Computed values

At the r2SCAN+rVV10 level, the reaction Hf-O + H2 → Hf-H + H-O of one molecule with one Hf-O bond in amorphous HfAl2O5 (at one 2 Å bond picked as typical, with the attacked Hf bonded to 7 O, and the leaving O to 1 Al and 2 Hf at angles of 103° and 121° to the bond) (remark: not checked against measurements; a learned potential made the glass; the search is unsure in glasses with a metal) shows an energy of the molecule beside the bond before it reacts (relative to the free gas and the empty glass) of 0.76 eV.
At the LAK on r2SCAN geometries level, bulk GaN (P63mc) in which fluorine occupies 6.25% of the nitrogen positions (impurity density 2.7×10²¹ cm⁻³) (neutral dopant array, unrelaxed cell (undoped r2SCAN lattice), site symmetry m, SOC off) (remark: not checked against measurements; another form is close in energy, and other methods may prefer it) shows a shift of the valence band edge on doping (aligned at the host's cores) of -0.133 eV, a spectral weight kept by the valence band edge of 82 % and a share of the valence band edge on F of 0.5 %.
According to PBEsol ΔSCF on r2SCAN+rVV10 geometries, a surface F atom (bonded to Zr of the adsorbate; 0.5 Å above the adsorbate-free surface's top heavy atom) beside reacted ZrCp(NMe2)3 (split into C9H17FN2Zr (with F from the slab, on F) and C2H6N (on Si)) on (2×1)-reconstructed Si(100) surface with each dimer atom capped by one F (coverage 0.85 × 10¹⁴ cm⁻²) (remark: its lab check passed, but had no case like this; other products may be lower) has a core-level F 1s binding energy (from the vacuum level of the adsorbate-free surface, calibrated to one measured line) of 689.56 eV.
According to transition-state theory on rev-vdW-DF2//r2SCAN+rVV10, the reaction O-H* + Si2Cl6 → O-Si(SiCl3)Cl2* + HCl (first ligand exchange; SiCl3 = trichlorosilyl) on α-quartz SiO2(10-10) with 7.6 vicinal silanols per nm² (1.31 nm² supercell) (remark: r2SCAN+rVV10 missed its lab check on barriers) has a log10 of the rate constant of crossing the barrier in s⁻¹ (from the adsorbed state, 300 °C) of 6.1 and a log10 of the rate constant of crossing the barrier in s⁻¹ (from the adsorbed state, 400 °C) of 7.0.